Nb₃W₄Mo (I4/mmm)
functional: DFT-PBEsol
volume per atom: 16.2 Å³/atom